First-principles data

[PBEsol] ZnMoO4 (I4_1/a, tetragonal): theoretical density = 5.679 g/cm^3, mean NN distance = 1.831 Å, cell length a = 4.791 Å, mean distance between the zinc site and the 8 closest atoms = 2.289 Å [experimental value: ZnMoO4 (P-1): density = 4.34 g/cm³]
[PBEsol] Al3Ga3P2As4 (P3m1): theoretical density = 4.111 g/cm^3, mean NN distance = 2.411 Å, cell length a = 3.949 Å, c-axis lattice parameter = 19.49 Å, mean distance between the aluminum site and the 4 closest atoms = 2.417 Å
[HSE06+D3] GaB3N2As2 (Pmm2, orthorhombic): theoretical density = 3.912 g/cm^3, mean NN distance = 1.736 Å, cell length a = 3.131 Å, lattice parameter b = 6.968 Å, c-axis lattice parameter = 5.447 Å, mean distance between the gallium site and the 3 closest atoms = 1.969 Å
[r2SCAN] AgCuHgSnSe4 (Aem2, orthorhombic): theoretical density = 6.284 g/cm^3, mean NN distance = 2.507 Å, cell length a = 8.318 Å, lattice parameter b = 8.322 Å, c-axis lattice parameter = 12.32 Å